Calculated properties

gas-phase dissociation GeH3(NEt2)⁺ → GeH3⁺ + NEt2 by ωB97M-V//ωB97X-D3(BJ) (remark: not checked against measurements) => 0 K dissociation energy 3.31 eV
amorphous Si₂₈B₆P₄O₇₅ (BPSG, 3 B : 2 P : 14 Si), reaction P=O + NH3 → P(NH2)-OH of one molecule with one P=O bond, for a typical P=O bond of 1.45 Å, d(P–O) = 1.45, 1.56, 1.57, 1.58 Å at the attacked P, doubly bonded O coordinated to 1 P by r²SCAN on r²SCAN+rVV10 geometries (remark: barely checked against measurements; the glass is a bond-switching model; probably about 0.2 eV too low, to judge by coupled cluster on molecules) => energy of the transition state with respect to the separated reactants (free molecule and glass) 1.55 eV, reaction barrier measured from the molecule's most stable state beside the bond 1.73 eV
a-InGaZnO₄ (low density, 5.24 g/cc), O atom (neighbours Zn at 1.96 Å (which has 4 O), Zn at 1.98 Å (4 O), In at 2.19 Å (6 O), In at 2.22 Å (4 O); 2.51 Å from the defect) at an O vacancy (charge 0; the missing O was bonded to 2 In and 1 Zn; nearest metals In at 1.6 Å, In at 1.7 Å, Zn at 2.2 Å, Ga at 3.2 Å and Zn at 3.3 Å) by r²SCAN with half a core hole (remark: such values missed their lab check; a learned potential made the glass) => O K-edge XAS onset shift vs. the same atom in the defect-free structure -0.45 eV, shift in the center of gravity of the O K-edge absorption relative to the same atom without the defect -0.26 eV
Br + Ta system (two neutral atoms in free space), collision: head-on, energy: CM frame, electronic state: lowest found by scalar-relativistic MP2 (remark: not checked against measurements) => r_min at 300 eV 0.915 Å, r_min at 1000 eV 0.677 Å
Ca/Si co-substituted wurtzite Al₀.₆₇Sc₀.₃₃N with cation-site fractions of 2.08% Ca and 2.08% Si, 0 GPa, Al₃₀Sc₁₆SiCaN₄₈ quasirandom supercell, single configuration by DFT (PBEsol) (remark: the same calculation in r2SCAN+rVV10 missed its lab check) => piezoelectric coupling coefficient kt^2 23.4 %
3-layer stack of H-MoTe2 in AbA BcB AbA stacking, stacking sequence read from the bottom up, capital letters denote anions by rev-vdW-DF2 (remark: not checked against measurements) => VBM relative to the vacuum level above -4.976 eV, conduction band minimum relative to the top vacuum level -4.081 eV
Ti surface vacancy on FeB-structured TiSi(001) with mixed Si–Ti termination, most stable bulk-truncated termination by r2SCAN meta-GGA (remark: this method missed its lab check on pure metals' adatoms; a lower path may exist; may include the magnetism of the slab's underside; uses lower magnetic states in which it wasn't relaxed; this ideal face wouldn't be stable in equilibrium) => activation energy for migration across [010] 2.92 eV, activation energy for diffusion perpendicular to [010] (formation + migration), stoichiometric crystal at 300 °C 3.79 eV
diamond cubic Si in Fd-3m, B migration by the vacancy mechanism, path: the lowest for long-range travel, on Si's site, paired with a vacancy of Si, charge 0 by r2SCAN meta-GGA (remark: a rival form or path lies close; this method missed its lab check) => energy barrier to migration with the cell volume changed hydrostatically by -1.5% 2.395 eV, energy barrier to migration with the cell volume changed hydrostatically by +1.5% 2.562 eV, activation energy for migration in the most favorable orientation, (001) biaxial strain of +2% 2.629 eV, migration energy at -1% strain under uniaxial stress along [110], most favorable orientation 2.483 eV, migration energy at +1% strain under uniaxial stress along [110], most favorable orientation 2.461 eV
benzaldehyde adsorbed on amorphous Si2N2O with 1.7 NH2, 3.4 OH and 3.4 NH per nm², molecular adsorption, coverage 0.85 nm⁻² by r²SCAN+rVV10 (remark: not checked against measurements; one small patch, and a learned potential made the glass; the surface is metastable, as it has a lower form) => E_ads (negative for stable adsorption) -0.91 eV
clean Ru(0001) surface, reaction HfCp(NMe2)3 → C11H22HfN3* + H* (by C-H scission; HfCp(NMe2)3 = (cyclopentadienyl)tris(dimethylamido)hafnium) at a full inhibitor layer of ethanol (bound by EtOH → C2H5O* + ½ H2; 5.7 per nm²), less one molecule per cell,, in-plane cell area 1.57 nm², pressure of the gas 10 Pa by transition-state theory on r²SCAN+rVV10 (remark: not checked against measurements; an unconfirmed saddle; assumes that the H is carried off; the inhibitors move aside, over an unknown barrier; with estimated vibrations) => log10 of net reaction events per site per second at 150 °C, disregarding competing reactions -7.8, log10 of net reaction events per site per second at 250 °C, disregarding competing reactions -7.7, log10 of net reaction events per site per second at 350 °C, disregarding competing reactions -7.5
amorphous indium gallium zinc oxide with an atomic ratio of In:Ga:Zn = 4:2:3, O atom (of a hydroxyl; neighbours Zn at 1.94 Å (which has 5 O), In at 2.11 Å (5 O); H at 1.017 Å; 1.02 Å from the defect) at interstitial H (charge +1; as a hydroxyl; nearest metals Zn at 2.3 Å, In at 2.4 Å, Ga at 2.5 Å, Zn at 2.7 Å and In at 3.0 Å) by r2SCAN meta-GGA (remark: such values missed their lab check; a learned potential made the glass; includes a lasting rearrangement of the glass) => oxygen-17 quadrupolar coupling C_Q 4.42 MHz, electric-field-gradient (EFG) asymmetry η 0.19
Si substituted at the W position in non-crystalline WN, arithmetic mean over sites by PBEsol on r²SCAN geometries (remark: not checked against measurements; a learned potential made the glass; some hops don't start from their lowest state; sites were chosen for an easy hop of the host's atom) => vacancy exchange barrier with a neighboring W vacancy 0.42 eV
bare Cu(111) surface, ordered monolayer of the phosphonic acid C4H11O3P (R-PO(OH)2 → RPO3* + H2, R = butyl) by rev-vdW-DF2 (remark: not checked against measurements; a small difference, which magnifies errors) => reaction energy per additional molecule as coverage goes from 3.64 to 4.55 nm⁻² (negative if favourable) -2.2 eV
gas-phase dissociation MoOCl(OEt)⁻ → MoO(OEt)⁻ + Cl by ωB97M-V//ωB97X-D3(BJ) (remark: not checked against measurements) => 0 K dissociation energy 4.91 eV
3C-SiC (space group F-43m) doped with 1.8×10²¹ cm⁻³ Te occupying 3.7% of the Si sites, regular array of uncharged dopant atoms, r2SCAN-optimized cell of the undoped host, site point group -43m, spin-orbit effects omitted by r2SCAN meta-GGA (remark: the same calculation in HSE06 missed its lab check; another form is close in energy, and other methods may prefer it) => electron optical effective mass 0.460 m_e, unscreened plasma frequency 3.28 eV
RhSi in Pnma, interstitial B, under 1 bar each of B2H6 and H2, if no compound forms by r²SCAN+rVV10 on rescaled r²SCAN geometries (remark: not checked against measurements; beyond the dilute limit, so only a formal value) => log10 of the boron solubility (atoms per host atom) at 800 °C -0.5
SiF₃–CH₃ + HF₂⁻(aq) (Si–C cleavage, low-k SiCOH cluster model), with 3 extra explicit water molecules and 1 M etchant, via an associative route by r²SCAN-D4/SMD//B3LYP-D4 (remark: this method missed its lab check) => product-complex free energy at 25 °C, referenced to the free reactants -100.2 kJ mol⁻¹
amorphous indium gallium zinc oxide with an atomic ratio of In:Ga:Zn = 1:1:2, O atom (bonded to 1 In, 1 Ga and 2 Zn; 2.81 Å from the defect) at an O vacancy holding two H (charge +2; as one H on metal and a hydroxyl; the missing O was bonded to 3 In and 1 Zn; nearest metals Zn at 1.9 Å, In at 2.0 Å, In at 2.3 Å, In at 2.9 Å and Zn at 3.7 Å) by r2SCAN meta-GGA (remark: such values missed their lab check; a learned potential made the glass) => oxygen-17 quadrupolar coupling C_Q -2.30 MHz, electric-field-gradient (EFG) asymmetry η 0.57
amorphous In-Ga-Zn oxide (In:Ga:Zn = 2:1:2), In atom (with a share of the trapped electrons; neighbours O at 2.10, 2.24, 2.32, 2.39 and 2.43 Å; nearest metal In at 2.83 Å; 2.41 Å from the defect) at interstitial H (charge -1; as a hydroxyl; nearest metals Ga at 2.3 Å, In at 2.4 Å, In at 2.6 Å, Zn at 2.7 Å and In at 2.9 Å) by HSE06 on r²SCAN geometries (remark: such values missed their lab check, which had only other elements; a learned potential made the glass; metals trap two of the electrons, and in HSE06 such forms are almost never as stable as charge +1) => ¹¹⁵In NMR quadrupolar coupling parameter C_Q -313 MHz, electric-field-gradient (EFG) asymmetry η 0.27
the gas-phase reaction Ru(cyclo[CHCHCHCHN])(EtCp) + Si(OH)(NH2)3 → Ru(OSi(NH2)3)(EtCp) + cyclo[CHCHCHCHNH], second reactant: a molecular model of a silanol on nitride; surface modeled: silicon nitride by ωB97X-D3(BJ) (remark: another of the model's groups binds in the highest saddle, which may lie too low) => entropy of activation at 298 K with respect to the free reactants (singlet channel, 1 bar standard state) -197.9 J/(mol K), ZPVE term in the enthalpy barrier for the singlet channel with respect to infinitely separated reactants -5.7 kJ mol⁻¹
isolated slab with 6 metal-atom layers built from bulk P42/nmc Hf₀.₅Zr₀.₅O₂ in the (110) orientation, hkl for a 3.6 × 3.6 × 5.2 Å cell, Hf/Zr planes alternating, +2 O (peroxide) per face per 26 Å² by one-shot HSE06 on r²SCAN+rVV10 orbitals and geometries (remark: this method missed its lab check; it may have no barrier to the lower form; only metastable; the k-mesh can miss a band edge) => mean bulk-based ionization potential (IP) of the top and bottom surfaces 10.29 eV
amorphous indium gallium zinc oxide with an atomic ratio of In:Ga:Zn = 3:1:2, O atom (bonded to 2 In and 1 Ga; 2.73 Å from the defect) at interstitial H (charge -1; as H on metal; nearest metals Zn at 1.7 Å, Ga at 1.8 Å, In at 2.6 Å, Ga at 3.2 Å and Zn at 3.2 Å) by r2SCAN meta-GGA (remark: not checked against measurements; a learned potential made the glass; usually not the lowest form at this charge; without the cell's charged background, about 0.2 eV higher per unit of positive charge; with the core hole its sign may differ) => ΔEB(O 1s, initial state) with respect to the pristine-film O average 0.43 eV, ΔEB(O 1s, initial state) with respect to the same site in the defect-free cell -0.20 eV
the reaction CHOH* → HCO* + H* on Si-terminated tetragonal WSi2(112) by r²SCAN+rVV10//rev-vdW-DF2 (remark: not checked against measurements; the surface itself rearranges) => reaction energy with each species adsorbed separately -0.69 eV
gaseous IrO2I, name: iododioxoiridium by binary-encounter-Bethe (BEB) theory on Hartree-Fock orbitals with an ωB97M-V threshold (remark: not checked against measurements; Hartree-Fock's electronic state may differ from DFT's) => total EI cross section (10 eV) 0.0296 Å², total EI cross section (12 eV) 0.502 Å², total EI cross section (15 eV) 1.68 Å², total EI cross section (20 eV) 4.02 Å², total EI cross section (30 eV) 7.52 Å², total EI cross section (50 eV) 10.4 Å²